DFT results

Calculations on Al(EtCp)Cl2 adsorbed on Al/Ru-terminated RuAl(110) with detailed balance with unit sticking on optB88-vdW//rev-vdW-DF2 (remark: the same calculation in rev-vdW-DF2 missed its lab check on binding energies; an adsorbate's ring lies on the surface, and has nearly left its metal) yield a log10 of the desorption rate constant in s⁻¹ (200 °C) of -16.0, a log10 of the desorption rate constant in s⁻¹ (300 °C) of -9.8 and a log10 of the desorption rate constant in s⁻¹ (400 °C) of -5.5.
With detailed balance with unit sticking on RPBE//rev-vdW-DF2, we obtain for Al(CH₃CH(CH₂)CH₃)2Cl on the Al termination of NiAl(100) (remark: the same calculation in rev-vdW-DF2 missed its lab check on binding energies) a log10 of the desorption rate constant in s⁻¹ (200 °C) of 10.9, a log10 of the desorption rate constant in s⁻¹ (300 °C) of 12.2 and a log10 of the desorption rate constant in s⁻¹ (400 °C) of 13.1.
With detailed balance with unit sticking on optB88-vdW//rev-vdW-DF2, we obtain for Al(C₂H₅)₂Cl on the mixed aluminum/scandium-terminated Al₃Sc (111) surface (remark: the same calculation in rev-vdW-DF2 missed its lab check on binding energies) a log10 of the desorption rate constant in s⁻¹ (200 °C) of -0.9 and a log10 of the desorption rate constant in s⁻¹ (300 °C) of 2.2.
Calculations on Hhfac adsorbed on Rh(100) (Hhfac: hexafluoroacetylacetone (enol)) with detailed balance with unit sticking on rev-vdW-DF2 (remark: this method missed its lab check on binding energies) yield a log10 of the desorption rate constant in s⁻¹ (200 °C) of -6.2, a log10 of the desorption rate constant in s⁻¹ (300 °C) of -1.8 and a log10 of the desorption rate constant in s⁻¹ (400 °C) of 1.3.
Calculations on Al(CH3)2Br adsorbed on Al-terminated D023-ZrAl3(110) with detailed balance with unit sticking on RPBE//rev-vdW-DF2 (remark: the same calculation in rev-vdW-DF2 missed its lab check on binding energies; some starts fell apart, so it may be short-lived) yield a log10 of the desorption rate constant in s⁻¹ (200 °C) of 11.7, a log10 of the desorption rate constant in s⁻¹ (300 °C) of 12.7 and a log10 of the desorption rate constant in s⁻¹ (400 °C) of 13.4.
With detailed balance with unit sticking on r²SCAN+rVV10//rev-vdW-DF2, we obtain for Cu(acac)2 adsorbed on Al/Cu-terminated η2-CuAl(001) (axes b < c < a) (acac: acetylacetonate) (remark: the same calculation in rev-vdW-DF2 missed its lab check on binding energies) a log10 of the desorption rate constant in s⁻¹ (200 °C) of -30.0, a log10 of the desorption rate constant in s⁻¹ (300 °C) of -21.6 and a log10 of the desorption rate constant in s⁻¹ (400 °C) of -15.7.
With detailed balance with unit sticking on RPBE//rev-vdW-DF2, we obtain for (CH3)2NNH2 adsorbed on Pt(111) (remark: the same calculation in rev-vdW-DF2 missed its lab check on binding energies) a log10 of the desorption rate constant in s⁻¹ (200 °C) of 11.6, a log10 of the desorption rate constant in s⁻¹ (300 °C) of 12.6 and a log10 of the desorption rate constant in s⁻¹ (400 °C) of 13.2.
With detailed balance with unit sticking on rev-vdW-DF2, we obtain for Cu(dmap)2 adsorbed on Al-terminated θ-CuAl2(001) (dmap: 1-dimethylamino-2-propoxide) (remark: this method missed its lab check on binding energies; a bond is so stretched that an adsorbate may be little more than its pieces) a log10 of the desorption rate constant in s⁻¹ (200 °C) of -31.0, a log10 of the desorption rate constant in s⁻¹ (300 °C) of -22.2 and a log10 of the desorption rate constant in s⁻¹ (400 °C) of -16.0.
Calculations on Al(C₂H₅)F₂ on Al-terminated Ni₂Al₃(10-11) with detailed balance with unit sticking on rev-vdW-DF2 (remark: this method missed its lab check on binding energies) yield a log10 of the desorption rate constant in s⁻¹ (200 °C) of -6.7, a log10 of the desorption rate constant in s⁻¹ (300 °C) of -2.4 and a log10 of the desorption rate constant in s⁻¹ (400 °C) of 0.5.
Calculations on SiI3N(C(CH3)(NCH3))(CH3) adsorbed on Ni/Si-terminated NiSi(010) (axes b < a < c) with detailed balance with unit sticking on optB88-vdW//rev-vdW-DF2 (remark: the same calculation in rev-vdW-DF2 missed its lab check on binding energies; a lower, chelated state may have been missed) yield a log10 of the desorption rate constant in s⁻¹ (200 °C) of 0.0, a log10 of the desorption rate constant in s⁻¹ (300 °C) of 3.7 and a log10 of the desorption rate constant in s⁻¹ (400 °C) of 6.2.
Calculations on MoO2(acac)2 adsorbed on Mo(111) (acac: acetylacetonate) with detailed balance with unit sticking on RPBE//rev-vdW-DF2 (remark: the same calculation in rev-vdW-DF2 missed its lab check on binding energies; some starts fell apart, so it may be short-lived) yield a log10 of the desorption rate constant in s⁻¹ (200 °C) of -15.1, a log10 of the desorption rate constant in s⁻¹ (300 °C) of -8.5 and a log10 of the desorption rate constant in s⁻¹ (400 °C) of -3.9.
With detailed balance with unit sticking on optB88-vdW//rev-vdW-DF2, we obtain for AlH₂(Me-amd) on Cu(111) (Me-amd: N,N'-dimethylacetamidinate) (remark: the same calculation in rev-vdW-DF2 missed its lab check on binding energies; some starts fell apart, so it may be short-lived) a log10 of the desorption rate constant in s⁻¹ (200 °C) of 7.4, a log10 of the desorption rate constant in s⁻¹ (300 °C) of 9.5 and a log10 of the desorption rate constant in s⁻¹ (400 °C) of 10.9.
Calculations on cyclo[CH(SiI₃)CHCHCHCH]/C54-TiSi₂(131), Si/Ti termination, axes a < b < c with detailed balance with unit sticking on optB88-vdW//rev-vdW-DF2 (remark: the same calculation in rev-vdW-DF2 missed its lab check on binding energies; some starts fell apart, so it may be short-lived) yield a log10 of the desorption rate constant in s⁻¹ (200 °C) of -6.0, a log10 of the desorption rate constant in s⁻¹ (300 °C) of -1.6 and a log10 of the desorption rate constant in s⁻¹ (400 °C) of 1.4.
Calculations on atomic F adsorbed on Co/Si-terminated CoSi2(110) with detailed balance with unit sticking on r²SCAN+rVV10//rev-vdW-DF2 (remark: the same calculation in rev-vdW-DF2 missed its lab check on binding energies) yield a log10 of the desorption rate constant in s⁻¹ (200 °C) of -38.0, a log10 of the desorption rate constant in s⁻¹ (300 °C) of -28.8 and a log10 of the desorption rate constant in s⁻¹ (400 °C) of -22.4.
Calculations on SiCl3OC(CH3)(CHC(CH3)(O)) adsorbed on Sc/Si-terminated ScSi(010) (axes c < a < b) with detailed balance with unit sticking on r²SCAN+rVV10//rev-vdW-DF2 (remark: the same calculation in rev-vdW-DF2 missed its lab check on binding energies; a lower, chelated state may have been missed) yield a log10 of the desorption rate constant in s⁻¹ (200 °C) of -18.2, a log10 of the desorption rate constant in s⁻¹ (300 °C) of -11.8 and a log10 of the desorption rate constant in s⁻¹ (400 °C) of -7.3.
Calculations on CH₃CH(CH₃)OH on the mixed silicon/titanium-terminated Ti₅Si₃ (0001) surface with detailed balance with unit sticking on optB88-vdW//rev-vdW-DF2 (remark: the same calculation in rev-vdW-DF2 missed its lab check on binding energies; the program warned about an electronic state) yield a log10 of the desorption rate constant in s⁻¹ (200 °C) of 3.8, a log10 of the desorption rate constant in s⁻¹ (300 °C) of 5.9 and a log10 of the desorption rate constant in s⁻¹ (400 °C) of 7.4.
With detailed balance with unit sticking on rev-vdW-DF2, we obtain for cyclo-C(CO)CHCHCHCH_ads at the Ir(100) surface (remark: this method missed its lab check on binding energies) a log10 of the desorption rate constant in s⁻¹ (200 °C) of -24.2, a log10 of the desorption rate constant in s⁻¹ (300 °C) of -16.7 and a log10 of the desorption rate constant in s⁻¹ (400 °C) of -11.5.
Calculations on SiH3OCH3 adsorbed on Si-terminated ZrSi2(021) (axes c < a < b) with detailed balance with unit sticking on optB88-vdW//rev-vdW-DF2 (remark: the same calculation in rev-vdW-DF2 missed its lab check on binding energies) yield a log10 of the desorption rate constant in s⁻¹ (200 °C) of 10.4, a log10 of the desorption rate constant in s⁻¹ (300 °C) of 11.8 and a log10 of the desorption rate constant in s⁻¹ (400 °C) of 12.8.
Calculations on Mo(PF₃)₆ on Si-terminated Mo₅Si₃(110) with detailed balance with unit sticking on r²SCAN+rVV10//rev-vdW-DF2 (remark: the same calculation in rev-vdW-DF2 missed its lab check on binding energies) yield a log10 of the desorption rate constant in s⁻¹ (200 °C) of 12.0, a log10 of the desorption rate constant in s⁻¹ (300 °C) of 12.9 and a log10 of the desorption rate constant in s⁻¹ (400 °C) of 13.5.